{"compound": "Hf3ZrP3O", "space_group": "Imma", "method": "r2SCAN meta-GGA", "formation energy [eV/atom]": -1.52}
{"compound": "monoclinic Hf2TiMoSi2", "space_group": "P21/m, #11", "method": "PET-MAD-S 1.6 (machine-learned potential)", "formation energy [eV/atom]": -0.76}
{"compound": "rhombohedral TaNiSi", "space_group": "R-3m, #166", "method": "DFT-LDA", "remark": "doubtful: it includes the strain energy of another functional's geometry", "formation energy [eV/atom]": -0.23}
{"compound": "trigonal BaMgAg2V2O8", "space_group": "P-3, #147", "method": "r2SCAN+D3(BJ)", "formation energy [eV/atom]": -2.36}
{"compound": "monoclinic Sr4PdAu3Zn4", "space_group": "Pm, #6", "method": "r2SCAN meta-GGA", "formation energy [eV/atom]": -0.60}
{"compound": "monoclinic Sc6ON4", "space_group": "C2/m, #12", "method": "DFT (PBEsol)", "formation energy [eV/atom]": -2.14}
{"compound": "Nb3Ir5", "space_group": "Amm2", "method": "HSE06 hybrid DFT", "formation energy [eV/atom]": -0.67}
{"compound": "tetragonal Ba2SrAlO", "space_group": "P4/mmm, #123", "method": "MACE-MPA-0 (machine-learned potential)", "formation energy [eV/atom]": -1.14}
{"compound": "monoclinic V4CuAgGa2", "space_group": "Pm, #6", "method": "HSE06 hybrid DFT", "formation energy [eV/atom]": -0.09}
{"compound": "rhombohedral Cu2MoCl6", "space_group": "R-3, #148", "system": "two-dimensional crystal, 1-layer", "method": "MS-B86bl", "remark": "doubtful: it includes the strain energy of another functional's geometry", "formation energy [eV/atom]": -0.56}
{"compound": "orthorhombic CrRu3Al2", "space_group": "Cmmm, #65", "method": "DFT (PBEsol)", "formation energy [eV/atom]": -0.44}
{"compound": "trigonal AuAgCuIn", "space_group": "P3m1, #156", "method": "r2SCAN meta-GGA", "formation energy [eV/atom]": 0.06}
{"compound": "monoclinic Pd2Te2SeS", "space_group": "P21, #4", "method": "r2SCAN meta-GGA", "remark": "doubtful: it includes the strain energy of another functional's geometry", "formation energy [eV/atom]": -0.22}
{"compound": "hexagonal ScZrS3", "space_group": "P-6c2, #188", "method": "r2SCAN meta-GGA", "formation energy [eV/atom]": -1.98}
{"compound": "HfS", "space_group": "I41md", "method": "DFT-LDA", "remark": "doubtful: it includes the strain energy of another functional's geometry", "formation energy [eV/atom]": -1.82}
{"compound": "rhombohedral YScAl2N4", "space_group": "R3m, #160", "method": "PET-OMat-S (machine-learned potential)", "formation energy [eV/atom]": -1.39}
{"compound": "rhombohedral KCrSeTe", "space_group": "R3m, #160", "method": "DFT-LDA", "remark": "doubtful: it includes the strain energy of another functional's geometry", "formation energy [eV/atom]": -0.63}
{"compound": "Y2SiSe", "space_group": "I41/amd", "method": "r2SCAN+SOC", "remark": "doubtful: it includes the strain energy of another functional's geometry", "formation energy [eV/atom]": -1.55}
{"compound": "BaZnSi", "space_group": "P63/mmc", "method": "r2SCAN meta-GGA", "formation energy [eV/atom]": -0.47}
{"compound": "orthorhombic CeRu2CP", "space_group": "Cmcm, #63", "method": "r2SCAN meta-GGA", "remark": "doubtful: it includes the strain energy of another functional's geometry", "formation energy [eV/atom]": -0.74}
{"compound": "rhombohedral CaAl2B2O7", "space_group": "R-3c, #167", "method": "BEEF-vdW", "remark": "doubtful: it includes the strain energy of another functional's geometry", "formation energy [eV/atom]": -2.93}
{"compound": "monoclinic Ba2TaN3", "space_group": "C2/c, #15", "method": "r2SCAN meta-GGA", "formation energy [eV/atom]": -1.32}
{"compound": "Zr2TiPdTe8", "space_group": "Pm", "method": "TM", "remark": "doubtful: it includes the strain energy of another functional's geometry", "formation energy [eV/atom]": -0.70}
{"compound": "YScTe4", "space_group": "C2/c", "method": "DFT (PBEsol)", "formation energy [eV/atom]": -1.11}
{"compound": "CdHg2Te3", "space_group": "Cmc21", "method": "PBEsol+D3(BJ)", "remark": "doubtful: it includes the strain energy of another functional's geometry", "formation energy [eV/atom]": -0.12}
{"compound": "monoclinic Pd5Te", "space_group": "C2/m, #12", "method": "r2SCAN meta-GGA", "formation energy [eV/atom]": -0.22}
{"compound": "monoclinic Nb2Mo8CuPtAl4", "space_group": "Cm, #8", "method": "PET-OMAD-S (machine-learned potential)", "formation energy [eV/atom]": -0.14}
{"compound": "Hf3NbAl2C2", "space_group": "P3m1", "method": "r2SCAN meta-GGA", "formation energy [eV/atom]": -0.75}
{"compound": "triclinic Al3GaTe10", "space_group": "P1, #1", "method": "rVV10", "remark": "doubtful: it relaxed to a cell whose proportions differ from the given one's by over 8%", "formation energy [eV/atom]": -0.28}
{"compound": "monoclinic Sn2Ge6Se3Te5", "space_group": "Pm, #6", "method": "DFT-LDA", "remark": "doubtful: it includes the strain energy of another functional's geometry", "formation energy [eV/atom]": -0.13}
{"compound": "tetragonal GdScSi", "space_group": "I4/mmm, #139", "method": "HSE06 hybrid DFT", "remark": "doubtful: it includes the strain energy of another functional's geometry", "formation energy [eV/atom]": -0.74}
{"compound": "rhombohedral Ag6Al", "space_group": "R-3, #148", "method": "DFT (PBEsol)", "formation energy [eV/atom]": -0.06}